ZrHf2S3Se3 (P31m); HSE06+D3; electron effective mass 0.56 m_e
AuMgSr (Pnma), (001) face, 17.8 Å thick layer; SevenNet-0 (machine-learned potential); surface energy 0.41 J/m2
α-cristobalite silicon(IV) oxide, neutral Si(i) center, supercell of 24 atoms; GW (G₀W₀@r2SCAN) (remark: doubtful); theoretical widest gap near the Fermi level 4.036 eV [measured: undoped SiO2 (quartz, P3121): band gap 9.0 eV (approximate)]
Ga6PAs4Sb (Pmm2), Te substituting for As (site 3 of 4), 1 in 8; r2SCAN meta-GGA; lattice constant a 4.086 Å; lattice constant b 4.127 Å; lattice constant c 17.11 Å; mean distance from the doped site to its 4 nearest neighbours 2.698 Å; change in volume per atom 3.336 %
corundum-type diindium trioxide (R-3c), Au(In) center, 25% Au substitution; r2SCAN+D4; net spin moment of the cell 2 μB; largest spin moment on one atom 0.890 μB
Mn2NiGe (P4/mmm), neutral Mn-on-Ni antisite, 32-atom cell, from the pure elements; GGA-PBEsol; formation energy 0.33 eV
V4SbSe8 (F-43m), (001) surface, 5.1 Å film; PET-OMat-S (machine-learned potential); surface energy 0.16 J/m2
Al5CoIr4 (P4/mmm); HSE06 hybrid DFT; density of states within about 0.2 eV of the Fermi level 0.153 states/eV per atom; spin polarisation near the Fermi level 38.53 %; largest spin moment on one atom 1.261 μB
RuCr8 (I4/mmm), neutral v(Cr) center (14-fold site), 27-atom cell, Ru-rich growth conditions; AM05 (remark: doubtful: it includes the strain energy of another functional's geometry); formation energy 2.35 eV
SnZr4S8 (R-3m), neutral S(i) center, supercell of 26 atoms; DFT-LDA; density of states within about 0.4 eV of the Fermi level 0.392 states/eV per atom
Al2InBP4 (Pm), neutral v(P) center (site 4 of 4), supercell of 32 atoms; HSE06 hybrid DFT; theoretical widest gap near the Fermi level 0.816 eV; theoretical gap between filled and empty levels 0.000 eV
MoZnF6 (C2/m); HSE03; magnetic moment 0.25 μB/atom
Al2In3P2As3 (Imm2), (100) face, 4.1 Å thick layer; r2SCAN meta-GGA; ionization potential 5.49 eV
Zn6Hg12TeS11Se6 (Cm); GGA-PBEsol; theoretical gap between filled and empty levels 0.000 eV
CoWGe (P-62m); GGA-PBEsol; lowest optical phonon at the zone centre (negative if imaginary) 75.76 cm⁻¹
Ni2TiLaGe2 (P-3m1), (11-20) face, 4.1 Å thick layer; r2SCAN meta-GGA; density of states within about 0.2 eV of the Fermi level 0.840 states/eV per atom
Pd4MoW (P4/mmm); PET-OMat-S (machine-learned potential); bulk modulus 193 GPa
Sn4TiS5Se5 (P3m1), Br(Se) center (site 3 of 5), 1/15 substitution; DFT-LDA (remark: doubtful: it includes the strain energy of another functional's geometry); substitution energy -0.61 eV
Cu2WNbTi2 (P4mm); HSE06 hybrid DFT; density of states within about 0.4 eV of the Fermi level 0.595 states/eV per atom; energy of mixing from TiWCu and TiNbCu in the P4/nmm structure 8.399 meV/atom
Sc2FeCo3 (P63/mmc); GGA-PBEsol; volume 13.2 Å³/atom
ScKSe2 (R3m), (11-20) face, 13.8 Å thick layer; r2SCAN+SOC (remark: doubtful: it includes the strain energy of another functional's geometry); surface energy 0.53 J/m2
AlTa2C MAX phase, Zr(Ta) center, 25% Zr substitution; GGA-PBEsol; density of states within about 0.4 eV of the Fermi level 0.331 states/eV per atom
CuIr2Ta (P4/mmm), Hf(Ta) center, 1/8 substitution; r2SCAN meta-GGA (remark: doubtful); substitution energy -1.12 eV
tetragonal NbSrO3; PBEsol+DMFT; largest lasting moment of a d shell in the paramagnet 0.172 μB; largest instantaneous moment of a d shell 1.493 μB
Zn2CaSr3 (P4/mmm), neutral v(Ca) center, pure-element reservoirs, 24-atom supercell; PET-MAD-S 1.6 (machine-learned potential); formation energy 0.81 eV
YZn2Sn2 (Cmcm); PET-OMat-S (machine-learned potential); shear modulus (Hill average) 30.13 GPa; Young's modulus (Hill average) 78.06 GPa; Poisson's ratio (Hill average) 0.295; longitudinal speed of sound in a polycrystal 3.853 km/s; transverse speed of sound in a polycrystal 2.077 km/s; elastic Debye temperature 247.3 K
ZrGeSeTe3 (Cmc21), sheet, 1 layer; r2SCAN+D3(BJ); electron effective mass 0.53 m_e
Sn2AsTe (P-3m1), Se(Te) center (site 2 of 2), 1/9 substitution; N12 (remark: doubtful: it includes the strain energy of another functional's geometry); substitution energy -0.25 eV
PtRu (R-3m), (11-20) face, 4.1 Å thick layer; r2SCAN meta-GGA; surface energy 2.50 J/m2
Ni2SrBa3O8 (Amm2); r2SCAN meta-GGA; density of states within about 0.4 eV of the Fermi level 0.730 states/eV per atom; spin polarisation near the Fermi level -16.24 %; largest spin moment on one atom 0.578 μB
Al2PSb (Cm), As(Sb) center (site 1 of 3), 5.56% As substitution; HSE12s; theoretical widest gap near the Fermi level 1.361 eV; theoretical gap between filled and empty levels 1.361 eV
Ga4Pd3PtSr2 (P-4m2), neutral Pt(Ga) center (site 1 of 3), pure-element reservoirs, 30-atom supercell; GGA-PBEsol; formation energy 0.52 eV